Simulation summary

crystal & case & method & remark & energy relative to the bulk rutile (P42/mnm) phase without strain [meV per cation] & energy of the equally strained crystal that it was cut from relative to the bulk rutile (P42/mnm) phase without strain [meV per cation] \\
\hline
free-standing TiO$_{2}$ in the rutile structure (P42/mnm, (001) slab, thickness = 10 cation layers) & biaxial strain ε = +2%, bare surfaces & PBEsol on r2SCAN+rVV10 geometries & not checked against measurements; these methods wrongly put other TiO2 phases below rutile & 376.0 & 22.6 \\